DFT results

orthorhombic La3Pd2Au9 (space group #71) by r²SCAN => interband ε2 at 3 eV 12, interband ε2 at 5 eV 6.6
tetragonal LaCu9Al2 (space group #141) by r²SCAN => interband ε2 at 0.5 eV 171, interband ε2 at 0.75 eV 70, interband ε2 at 1 eV 42, interband ε2 at 1.25 eV 22, interband ε2 at 1.5 eV 14, interband ε2 at 2 eV 9.0
YbU(BO3)2 (space group R-3) by r2SCAN+U => interband ε2 at 0.5 eV 0.11, interband ε2 at 0.75 eV 0.19, interband ε2 at 1 eV 0.10, interband ε2 at 1.25 eV 0.03, interband ε2 at 1.5 eV 0.00, interband ε2 at 2 eV 0.04
orthorhombic Hf6NbAl5 (space group #65) by r²SCAN => interband ε2 at 3 eV 16, interband ε2 at 5 eV 9.2
tetragonal Sr2MgPd3Sn4 (space group #115) by r²SCAN => interband ε2 at 0.5 eV 64, interband ε2 at 0.75 eV 35, interband ε2 at 1 eV 25, interband ε2 at 1.25 eV 19, interband ε2 at 1.5 eV 17, interband ε2 at 2 eV 7.7
monoclinic Ba3Zn2In2 (space group #12) by r²SCAN => interband ε2 at 3 eV 8.0, interband ε2 at 5 eV 3.7
hexagonal LaAgPb (space group #186) by r²SCAN => interband ε2 at 0.5 eV 7.1, interband ε2 at 0.75 eV 17, interband ε2 at 1 eV 19, interband ε2 at 1.25 eV 19, interband ε2 at 1.5 eV 33, interband ε2 at 2 eV 26
tetragonal Mg2PdSi2 (space group #127) by r²SCAN => interband ε2 at 3 eV 18, interband ε2 at 5 eV 8.1
Sr4As3 (space group I-43d) by r2SCAN+rVV10 => interband ε2 at 0.5 eV 26, interband ε2 at 0.75 eV 8.5, interband ε2 at 1 eV 8.2, interband ε2 at 1.25 eV 3.4, interband ε2 at 1.5 eV 0.95, interband ε2 at 2 eV 0.17
monoclinic V2Ni6Pd (space group #12) by r²SCAN => interband ε2 at 0.5 eV 70, interband ε2 at 0.75 eV 57, interband ε2 at 1 eV 53, interband ε2 at 1.25 eV 52, interband ε2 at 1.5 eV 53, interband ε2 at 2 eV 53
monoclinic Y6Ge3Se2S (space group #12) by r²SCAN => interband ε2 at 3 eV 8.1, interband ε2 at 5 eV 7.5
orthorhombic LiHfSnS4 (space group #74) by r²SCAN => interband ε2 at 3 eV 3.4, interband ε2 at 5 eV 4.9
trigonal CaMgPt2Si2 (space group #164) by r²SCAN => interband ε2 at 3 eV 8.6, interband ε2 at 5 eV 6.5
tetragonal Rb2PuTa2O7 (space group #139) by r2SCAN+U => interband ε2 at 3 eV 0.41, interband ε2 at 5 eV 0.66
tetragonal RaNb5O8 (space group #83) by r²SCAN => interband ε2 at 0.5 eV 8.4, interband ε2 at 0.75 eV 3.9, interband ε2 at 1 eV 3.6, interband ε2 at 1.25 eV 4.1, interband ε2 at 1.5 eV 4.3, interband ε2 at 2 eV 13
tetragonal Ba5Mg4Ga (space group #123) by r²SCAN => interband ε2 at 3 eV 7.0, interband ε2 at 5 eV 2.1
orthorhombic Sr2Cu3Au (space group #69) by r²SCAN => interband ε2 at 0.5 eV 43, interband ε2 at 0.75 eV 25, interband ε2 at 1 eV 9.6, interband ε2 at 1.25 eV 10, interband ε2 at 1.5 eV 15, interband ε2 at 2 eV 10
orthorhombic Sr3In4Sn4 (space group #71) by r²SCAN => interband ε2 at 0.5 eV 56, interband ε2 at 0.75 eV 40, interband ε2 at 1 eV 37, interband ε2 at 1.25 eV 37, interband ε2 at 1.5 eV 30, interband ε2 at 2 eV 22
orthorhombic ZrTa3Ru4 (space group #47) by r²SCAN => interband ε2 at 0.5 eV 110, interband ε2 at 0.75 eV 50, interband ε2 at 1 eV 29, interband ε2 at 1.25 eV 22, interband ε2 at 1.5 eV 17, interband ε2 at 2 eV 18
hexagonal Y2FeCo3 (space group #194) by r²SCAN => interband ε2 at 0.5 eV 61, interband ε2 at 0.75 eV 44, interband ε2 at 1 eV 43, interband ε2 at 1.25 eV 37, interband ε2 at 1.5 eV 31, interband ε2 at 2 eV 22
tetragonal CaY3Si8 (space group #115) by r²SCAN => interband ε2 at 0.5 eV 67, interband ε2 at 0.75 eV 36, interband ε2 at 1 eV 29, interband ε2 at 1.25 eV 27, interband ε2 at 1.5 eV 24, interband ε2 at 2 eV 21
orthorhombic Y2RhP (space group #38) by r²SCAN => interband ε2 at 0.5 eV 29, interband ε2 at 0.75 eV 36, interband ε2 at 1 eV 35, interband ε2 at 1.25 eV 24, interband ε2 at 1.5 eV 17, interband ε2 at 2 eV 16
NbV4Fe5 (space group P4/mmm) by r²SCAN => interband ε2 at 0.5 eV 92, interband ε2 at 0.75 eV 43, interband ε2 at 1 eV 29, interband ε2 at 1.25 eV 28, interband ε2 at 1.5 eV 27, interband ε2 at 2 eV 18
Mg6ScS8 (space group Fm-3m) by r²SCAN => interband ε2 at 0.5 eV 13, interband ε2 at 0.75 eV 6.0, interband ε2 at 1 eV 2.6, interband ε2 at 1.25 eV 2.2, interband ε2 at 1.5 eV 0.63, interband ε2 at 2 eV 0.25
tetragonal AuSn3 (space group #121) by r²SCAN => interband ε2 at 0.5 eV 162, interband ε2 at 0.75 eV 129, interband ε2 at 1 eV 95, interband ε2 at 1.25 eV 81, interband ε2 at 1.5 eV 58, interband ε2 at 2 eV 31
trigonal ScCu8Au3 (space group #156) by r²SCAN => interband ε2 at 0.5 eV 136, interband ε2 at 0.75 eV 86, interband ε2 at 1 eV 51, interband ε2 at 1.25 eV 31, interband ε2 at 1.5 eV 21, interband ε2 at 2 eV 16
orthorhombic ScRu3Al2 (space group #65) by r²SCAN => interband ε2 at 3 eV 12, interband ε2 at 5 eV 11
cubic ScMgCo4 (space group #216) by r²SCAN => interband ε2 at 0.5 eV 52, interband ε2 at 0.75 eV 69, interband ε2 at 1 eV 57, interband ε2 at 1.25 eV 41, interband ε2 at 1.5 eV 27, interband ε2 at 2 eV 18
tetragonal YTiRuSi2 (space group #119) by r²SCAN => interband ε2 at 3 eV 17, interband ε2 at 5 eV 7.5
monoclinic W2CuP3 (space group #12) by r²SCAN => interband ε2 at 0.5 eV 58, interband ε2 at 0.75 eV 47, interband ε2 at 1 eV 37, interband ε2 at 1.25 eV 32, interband ε2 at 1.5 eV 25, interband ε2 at 2 eV 18
monoclinic RhBiSb (space group #14) by r²SCAN => interband ε2 at 0.5 eV 23, interband ε2 at 0.75 eV 34, interband ε2 at 1 eV 31, interband ε2 at 1.25 eV 26, interband ε2 at 1.5 eV 24, interband ε2 at 2 eV 26
cubic Sc4NiGa12 (space group #229) by r²SCAN => interband ε2 at 0.5 eV 117, interband ε2 at 0.75 eV 63, interband ε2 at 1 eV 65, interband ε2 at 1.25 eV 52, interband ε2 at 1.5 eV 32, interband ε2 at 2 eV 27